Simulation summary

Te5S3 (#221) | SevenNet-l3i5 (machine-learned potential) (remark: doubtful: the cell and its end members may not have kept one structure) | mixing energy relative to Te and S in the Pm-3m structure: -10.99 meV/atom